Calculated properties

α-quartz SiO2 (P3221)
functional: GGA-PBEsol
elastic stiffness coefficient c33: 92.91 GPa
elastic stiffness coefficient c44: 52.92 GPa
polycrystalline longitudinal elastic wave velocity vl: 5.692 km s⁻¹
polycrystalline transverse sound velocity: 3.895 km s⁻¹
Debye temperature derived from elastic moduli: 539.7 K
expt.: C33 105.8 GPa (quartz), C44 57.9 GPa (α-quartz, 298 K, constant electric field), longitudinal speed of sound 5900 m/s, or 5.9 km/s (quartz), transverse speed of sound 3850 m/s (quartz, single crystal, 0° Y-cut thickness shear, constant field), Debye temperature 572 K (α, calorimetric, from low-temperature specific heat)